Simulation summary

[HSE06] LaYAgAl (F-43m), (110) facet, 10.4 Å film: calculated electronic band gap = 0.00 eV
[r2SCAN] Hf5Se4 (I4/m), (110) facet, 7.3 Å film: calculated electronic band gap = 0.00 eV
[PBEsol] ZnInGa (C2/m), (001) facet, 11.9 Å film: E_vac − EF = 4.11 eV
[OFR2] Ti5In (P-62m): D(E) averaged from about 0.4 eV below to about 0.4 eV above EF = 1.131 states/eV per atom
[HSE06] InGaWO6 (P-421m): calculated electronic band gap = 3.04 eV
[PBEsol] PtAg2 (P2/m), (100) facet, 6.9 Å film: γ_surf = 1.21 J/m^2
[r2SCAN] Ti2SiO6 (Cc) (remark: doubtful): reciprocal of the direction-averaged inverse hole effective mass = 2.597 m_e
[LDA] CdHg2Se2Te (Cmc21), (100) surface, 19.8 Å film: ionization potential (IP) = 5.30 eV